Simulation summary

InGaZnO4 (amorphous, low density, 5.24 g/cm³), Zn atom (bonded to 3 O; 3.12 Å from the defect) at an O vacancy (charge +2; the missing O was bonded to 1 In, 1 Ga and 1 Zn; nearest metals In at 1.8 Å, Zn at 2.1 Å, Ga at 2.5 Å, Zn at 2.8 Å and Zn at 3.1 Å) / HSE06 on r2SCAN geometries (remark: such values missed their lab check; a learned potential made the glass; includes a lasting rearrangement of the glass) / ⁶⁷Zn quadrupolar coupling constant C_Q 42.4 MHz